First-principles data

According to WC, Cd₅S₂Se₂Te₂Zn (space group Cm, #8) (remark: doubtful: it includes the strain energy of another functional's geometry) has an energy of mixing from Cd5ZnSe4Te2 and Cd5ZnS4Te2 in the Cm structure of -0.285 meV/atom.